Computed values

Ni4MoNbSi6 (space group Pm, No. 6) | r²SCAN | average distance from Mo to its 10 nearest neighbors: 2.635 Å | average distance from Nb to its 10 nearest neighbors: 2.654 Å